Computed values

According to DFT-PBEsol, CdMg3ZnS2Te3 (Cm) (remark: without LO-TO splitting) has a top optical phonon of 344 cm⁻¹.

At the DFT (r2SCAN) level, V6AlSn (Amm2) shows a volume of 14 Å³ per atom.

According to DFT (r2SCAN), LuGe$_2$NbO$_8$ (I$\bar{4}$) has an energy of formation of -2.6 eV per atom.

At the PET-OMat-S (machine-learned potential) level, BaSr$_2$Mg$_2$As$_4$ (C2/m) shows an energy of formation of -0.9 eV per atom.

At the hybrid DFT (HSE06) level, V$_2$CN (Amm2) (keeping the Ta$_2$CN lattice) shows a calculated band gap of 0.0 eV.

At the r2SCAN+rVV10 level, MnCoPtAl (F-43m) shows a density of states within about 0.2 eV of the Fermi level of 0.208 states/eV per atom, a mean Fermi velocity of 7.908 10⁵ m/s, a spin polarisation near the Fermi level of 75.72 % and a largest spin moment on one atom of 3.629 μB.

At the DFT-PBEsol level, Ba2ZnAu (P3m1) shows a resistivity times mean free path, ρλ (in the basal plane) of 20.70 10⁻¹⁶ Ω m², a resistivity times mean free path, ρλ (along c) of 20.30 10⁻¹⁶ Ω m², a Poisson's ratio (Hill average) of 0.320, a longitudinal speed of sound in a polycrystal of 2.042 km/s, a transverse speed of sound in a polycrystal of 1.051 km/s and an elastic Debye temperature of 103.6 K.

At the GAM level, Ta$_3$B$_4$ (Immm) shows an energy of formation of -1.1 eV per atom.

According to DFT (r2SCAN), SnTaF$_6$ (Fm$\bar{3}$m) (keeping the FeTaF$_6$ lattice) has a mean distance to the nearest neighbour of 1.922 Å and a mean distance from the Sn site to its 6 nearest neighbours of 2.121 Å.

According to DFT-PBEsol, AgZn2GaS4 (I-42m) has a lowest optical phonon at the zone centre (negative if imaginary) of 56.80 cm⁻¹, a mean electronic relative permittivity of 6.736, a mean lattice thermal conductivity at 300 K of 5.983 W/(m K), a lattice thermal conductivity across the c axis at 300 K of 6.163 W/(m K), a lattice thermal conductivity along the c axis at 300 K of 5.622 W/(m K) and a mean lattice thermal conductivity at 300 K with a single isotope of each element of 6.074 W/(m K).

At the AM05 level, Mg3Mn3Se4Te2 (P3m1) (remark: not the ground state; doubtful: it includes the strain energy of another functional's geometry) shows an energy of formation of -0.6 eV per atom.

According to SevenNet-l3i5 (machine-learned potential), IrRhZnAl (F-43m) (-2.4% biaxial strain in the (110) plane, other dimensions held) has a lowest optical phonon at the zone centre (negative if imaginary) of 164.1 cm⁻¹.